1. hexagonal La2O3 (P-3m1), gold interstitial, at the chemical-potential limit giving the lowest formation energy, Δμ(Au) = 0 eV (elemental reference): r2SCAN with HSE06 band edges (remark: a lower state may be missing; not checked against measurements) defect formation energy at the valence band maximum (q = +3) -1.29 eV, defect formation energy at the valence band maximum (q = +2) 0.37 eV, defect formation energy at the valence band maximum (q = +1) 1.69 eV, defect formation energy at the valence band maximum (q = 0) 5.08 eV, defect formation energy at the valence band maximum (q = -1) 7.44 eV, formation energy ΔEf with the Fermi level at the center of the bandgap 4.33 eV
2. TaN (P-6m2), neutral nitrogen-site vacancy, N chemical potential set to that of the pure element: r2SCAN (remark: not checked against measurements) E_form 5.13 eV
3. Al(N(CH3)2)Cl2 adsorbed on Al/Sc-terminated Al3Sc(111): r2SCAN+rVV10//rev-vdW-DF2 (remark: the same calculation in rev-vdW-DF2 missed its lab check) E_ads (negative if bound) -2.13 eV, formation energy (reference states: Al(s), CH4(g), NH3(g), HCl(g), H2(g)) -2.50 eV
4. TiSi (Pnma), free-standing 1.3 nm thick (100) film, 16 atomic layers, both faces Ti-terminated and cut 0.86 Å above the next Si layer: PBEsol on rescaled r2SCAN geometries (remark: this method missed its lab check on elements' work functions) work function Φ 3.00 eV
5. adsorbate-free Cu(111), surface Cu atom (bonded to 9 Cu, and to Br of the adsorbate; level with the adsorbate-free surface's top heavy atom; one of 4 alike) beside intact adsorbed ZrBr4, coverage 1.14 × 10¹⁴ cm⁻²: RPBE ΔSCF on r2SCAN+rVV10 geometries (remark: its lab check passed, but had no case like this) EB(Cu 2p3/2) (EF = 0, calibrated to one experimental line) 932.62 eV, Cu 2p3/2 core-level shift with respect to the substrate line -0.19 eV
6. the reaction Ir(C2H4)2Cp(g) + 37/2 O3(g) → Ir(s) + C2H4(g) + 7 CO2(g) + 37/2 O2(g) + 9/2 H2O(g): RPBE//rev-vdW-DF2 (remark: this method missed its lab check, putting depositions too far uphill) electronic reaction energy ΔEr -66.19 eV, ΔG_rxn (200 °C, each gas at 1 bar) -73.83 eV, ΔG_rxn (300 °C, each gas at 1 bar) -75.49 eV, ΔG_rxn (400 °C, each gas at 1 bar) -77.11 eV
7. Ge in place of one Rh atom 2.2 Å below the stepped Rh(211) surface: r2SCAN+rVV10 on rescaled rev-vdW-DF2 geometries (remark: the same calculation in rev-vdW-DF2 missed its lab check on pure metals; the slab may have a lower magnetic state) substitutional energy of Ge at the Rh site (μ_Ge and μ_Rh from the pure solids) -1.10 eV, E_segr from a like site at 4.5 Å depth to this site (negative if exothermic) -0.46 eV
8. amorphous InGaZnO4 (cooled at 3 K/ps), O atom (bonded to 1 In, 1 Ga and 1 Zn; 3.04 Å from the defect) at an O vacancy holding one H (charge +1; as H on metal; the missing O was bonded to 1 In, 1 Ga and 2 Zn; nearest metals Ga at 1.9 Å, Zn at 2.1 Å, Zn at 2.5 Å, In at 2.6 Å and Ga at 3.5 Å): r2SCAN (remark: such values missed their lab check; a learned potential made the glass) ¹⁷O quadrupolar coupling constant C_Q 5.55 MHz, EFG asymmetry parameter η 0.39
9. reaction CH2NH* → CH2N* + H* on Si-terminated ZrSi2(021) (axes c < a < b): RPBE//rev-vdW-DF2 energy barrier for the surface reaction from the adsorbed initial state 1.27 eV, transition-state energy relative to the gas-phase reactant 0.10 eV
10. SiCl3OCH(CH2N(CH3)2)(CH3) on a δ-Ni2Si(100) surface with an outermost Ni layer (Miller indices for b < a < c): r2SCAN+rVV10//rev-vdW-DF2 (remark: the same calculation in rev-vdW-DF2 missed its lab check on binding energies) adsorption free energy in the harmonic approximation at 200 °C and 10 Pa -0.50 eV, adsorption free energy in the harmonic approximation at 300 °C and 10 Pa -0.21 eV, adsorption free energy in the harmonic approximation at 400 °C and 10 Pa 0.09 eV
11. fcc Au Σ51(117)[1-10] STGB: r2SCAN radius of the largest empty sphere, measured to the nearest atom center 2.23 Å
12. CH3I adsorbed on Si-terminated TaSi2(10-12): detailed balance with unit sticking on optB88-vdW//rev-vdW-DF2 (remark: the same calculation in rev-vdW-DF2 missed its lab check on binding energies) log10 k_des(200 °C) in s⁻¹ 9.4, log10 k_des(300 °C) in s⁻¹ 10.4, log10 k_des(400 °C) in s⁻¹ 11.0
13. alpha-Al2O3, iron-for-aluminum substitution, total magnetization (μB): 4 for q = -1, 3 for q = -2: HSE06 + one-dimensional multiphonon theory (remark: other routes probably dominate; depends on where the coupling is taken; such values missed their lab check badly, and real capture can be far faster) electron capture cross section by direct multiphonon emission at 300 K for the defect in charge state -1 3.9e-20 cm², electron capture cross section by direct multiphonon emission at 150 K for the defect in charge state -1 8.8e-21 cm², electron capture cross section by direct multiphonon emission at 450 K for the defect in charge state -1 8.6e-20 cm², electron trapping coefficient at 300 K via direct multiphonon emission, trap charge state -1 prior to capture 7.4e-13 cm³/s, Ea of the electron capture cross section around 300 K, defect initially in charge state -1 0.05 eV
14. stack of two identically oriented MoSe2 monolayers with an interlayer registry halfway between AbA BcB and AbA CaC, stacking notation starts at the bottom, capitals mark anions: LDA (remark: not checked against measurements) total energy relative to the AbA BcB configuration 20.42 meV per unit cell, d_int (distance between the layers' facing atomic planes) 3.187 Å
15. Langmuir–Hinshelwood step cyclo[C(C(C)(CH3))CCC(CH2)CHCH](a) + O(a) → cyclo[C(C(C)(CH3))CCC(CH)CHCH](a) + OH(a) over Ru(0001): harmonic transition-state theory on RPBE//rev-vdW-DF2 base-10 logarithm of the per-site forward rate constant in s⁻¹ at 200 °C and unit coverages -1.8, base-10 logarithm of the per-site forward rate constant in s⁻¹ at 300 °C and unit coverages 0.9, base-10 logarithm of the per-site forward rate constant in s⁻¹ at 400 °C and unit coverages 2.7, log10 of the reverse rate constant in s⁻¹ at 300 °C, per site at unit coverages 9.8
16. amorphous HfO2 surface bearing 6.7 OH groups per nm², reaction OH* + nPrCOOH → C4H7O2* + H2O (nPrCOOH = butanoic acid), supercell area of 1.19 nm²: rev-vdW-DF2//r2SCAN+rVV10 (remark: not checked against measurements; one patch of a glass that a learned potential made; other bonds change too) adsorbed-product state energy with respect to the isolated reactants -1.41 eV, overall reaction energy, separated reactants to separated products -0.36 eV, gaseous product desorption energy 1.04 eV